First-principles data

CH3CH(CH2)CH3 adlayer on the Al-terminated Al3Ta (110) facet, in-plane cell area 1.4 nm²; r²SCAN+rVV10//rev-vdW-DF2 (remark: not checked against measurements); mean energy of formation per adsorbate from CH4(g) and H2(g) at 5.0 per nm²: 2.75 eV; mean energy of formation per adsorbate from CH4(g) and H2(g) at 5.7 per nm²: 3.13 eV
an adlayer of Me-amd on Si-terminated NiSi2(111), 1.15 nm² cell, Me-amd: N,N'-dimethylacetamidinate; r²SCAN+rVV10//rev-vdW-DF2 (remark: not checked against measurements); average formation energy per adsorbate at a coverage of 0.9 nm⁻², relative to gas-phase CH4, NH3 and H2: 3.48 eV; average formation energy per adsorbate at a coverage of 1.7 nm⁻², relative to gas-phase CH4, NH3 and H2: 3.63 eV; average formation energy per adsorbate at a coverage of 2.6 nm⁻², relative to gas-phase CH4, NH3 and H2: 3.79 eV; average formation energy per adsorbate at a coverage of 3.5 nm⁻², relative to gas-phase CH4, NH3 and H2: 4.06 eV; average formation energy per adsorbate at a coverage of 4.3 nm⁻², relative to gas-phase CH4, NH3 and H2: 4.56 eV
overlayer of SiH on Si-terminated HfSi(210) (b < c < a setting), in-plane cell area 1.07 nm²; r²SCAN+rVV10//rev-vdW-DF2 (remark: not checked against measurements); mean energy of formation per adsorbate from SiH4(g) and H2(g) at 14.0 per nm²: -0.22 eV; mean energy of formation per adsorbate from SiH4(g) and H2(g) at 15.0 per nm²: -0.15 eV
NH2 adlayer on the Ni-terminated δ-Ni2Si(100) surface (lattice parameters b < a < c), in-plane cell area 1.05 nm²; r²SCAN+rVV10//rev-vdW-DF2 (remark: not checked against measurements); mean energy of formation per adsorbate from NH3(g) and H2(g) at 1.0 per nm²: -0.93 eV; mean energy of formation per adsorbate from NH3(g) and H2(g) at 3.8 per nm²: -0.75 eV; mean energy of formation per adsorbate from NH3(g) and H2(g) at 5.7 per nm²: -0.59 eV; mean energy of formation per adsorbate from NH3(g) and H2(g) at 7.6 per nm²: -0.49 eV; mean energy of formation per adsorbate from NH3(g) and H2(g) at 9.6 per nm²: -0.32 eV
N-covered Ir(211) surface (atomic N adlayer), in-plane cell area 1.09 nm²; RPBE//rev-vdW-DF2; adsorbate formation energy averaged over the layer, 0.9 nm⁻², with the chemical potential set by N2(g): -0.33 eV; adsorbate formation energy averaged over the layer, 3.7 nm⁻², with the chemical potential set by N2(g): -0.07 eV; adsorbate formation energy averaged over the layer, 5.5 nm⁻², with the chemical potential set by N2(g): 0.13 eV; adsorbate formation energy averaged over the layer, 7.3 nm⁻², with the chemical potential set by N2(g): 0.33 eV; adsorbate formation energy averaged over the layer, 9.1 nm⁻², with the chemical potential set by N2(g): 0.49 eV
adlayer of RuCp on Ru(0001), in-plane cell area 1.59 nm²; RPBE//rev-vdW-DF2 (remark: not checked against measurements; a forced packing, past saturation); average formation energy per adsorbate at a coverage of 5.0 nm⁻², relative to bulk Ru and gas-phase CH4 and H2: 7.64 eV
CsCl-type RuSi(110) slab with Ru/Si termination and a SiF adsorbate layer, in-plane cell area 0.97 nm²; rev-vdW-DF2 (remark: not checked against measurements; the surface itself rearranges); average formation energy per adsorbate at a coverage of 9.3 nm⁻², relative to gas-phase HF, SiH4 and H2: -1.60 eV; average formation energy per adsorbate at a coverage of 10.3 nm⁻², relative to gas-phase HF, SiH4 and H2: -1.55 eV; average formation energy per adsorbate at a coverage of 12.3 nm⁻², relative to gas-phase HF, SiH4 and H2: -1.35 eV
adlayer of Me-amd on Al-terminated RuAl(100), 1.07 nm² cell, Me-amd: N,N'-dimethylacetamidinate; r²SCAN+rVV10//rev-vdW-DF2 (remark: not checked against measurements; a forced packing, past saturation); average formation energy per adsorbate at a coverage of 4.7 nm⁻², relative to gas-phase CH4, NH3 and H2: 3.91 eV; average formation energy per adsorbate at a coverage of 5.6 nm⁻², relative to gas-phase CH4, NH3 and H2: 5.23 eV
CH3C(ads) on Mo(111), in-plane cell area 1.2 nm²; RPBE//rev-vdW-DF2; mean energy of formation per adsorbate from CH4(g) and H2(g) at 8.3 per nm²: 2.32 eV
cyclopentadienyl on the Rh(211) surface, in-plane cell area 1.78 nm²; rev-vdW-DF2 (remark: not checked against measurements; a forced packing, past saturation); mean energy of formation per adsorbate from CH4(g) and H2(g) at 5.1 per nm²: 5.10 eV
CHC/γ-TiAl(110) (Al-terminated), in-plane cell area 1.37 nm²; RPBE//rev-vdW-DF2 (remark: not checked against measurements; the surface itself rearranges; at best metastable in rev-vdW-DF2); mean energy of formation per adsorbate from CH4(g) and H2(g) at 11.7 per nm²: 3.81 eV
CH3O adlayer on the Si-terminated NbSi2 (10-12) facet, in-plane cell area 1.53 nm²; optB88-vdW//rev-vdW-DF2 (remark: not checked against measurements; the surface itself rearranges; may be far too high, as forms that rebuild the surface were set aside); average formation energy per adsorbate at a coverage of 12.4 nm⁻², relative to gas-phase CH4, H2O and H2: 0.44 eV; average formation energy per adsorbate at a coverage of 13.0 nm⁻², relative to gas-phase CH4, H2O and H2: 0.53 eV
Co* on Co/Si-terminated CoSi2(110), in-plane cell area 1.21 nm²; optB88-vdW//rev-vdW-DF2 (remark: not checked against measurements; lies above a mixture of thinner and denser layers in rev-vdW-DF2; may be far too high, as forms that rebuild the surface were set aside); mean formation energy per adsorbate under Co-rich conditions (μ_Co of the bulk solid) at 17.3 nm⁻²: 0.27 eV
an adlayer of CH on Ni/Si-terminated NiSi(111), 1.16 nm² cell; r²SCAN+rVV10//rev-vdW-DF2 (remark: not checked against measurements; the surface itself rearranges; lies above a mixture of thinner and denser layers in rev-vdW-DF2); mean energy of formation per adsorbate from CH4(g) and H2(g) at 8.6 per nm²: 1.33 eV
F adlayer on the Al-terminated Al3Ti(110) surface, in-plane cell area 1.4 nm²; optB88-vdW//rev-vdW-DF2 (remark: not checked against measurements); adsorbate formation energy averaged over the layer, 0.7 nm⁻², with the chemical potential set by F2(g): -4.29 eV
adlayer of CoCp on Co/Si-terminated CoSi(100), in-plane cell area 1.56 nm²; RPBE//rev-vdW-DF2 (remark: not checked against measurements; the program warned about an electronic state); average formation energy per adsorbate at a coverage of 1.3 nm⁻², relative to bulk Co and gas-phase CH4 and H2: 5.77 eV; average formation energy per adsorbate at a coverage of 4.5 nm⁻², relative to bulk Co and gas-phase CH4 and H2: 7.12 eV